First-principles data

Task: estimate the r2SCAN meta-GGA result for an O atom (bonded to 1 In, 2 Ga and 1 Zn; 3.09 Å from the defect) at an O vacancy (charge 0; the missing O was bonded to 2 Ga and 1 Zn; nearest metals Ga at 1.6 Å, Ga at 1.6 Å, Zn at 2.0 Å, Zn at 3.8 Å and In at 3.8 Å) in amorphous InGaZnO4 (remark: not checked against measurements; a learned potential made the glass; with the core hole its sign may differ).
Answer: ΔE$_{B}$(O 1s, initial state) with respect to the pristine-film O average 0.43 eV and initial-state chemical shift of the O 1s XPS binding energy from the same atom's defect-free value -0.09 eV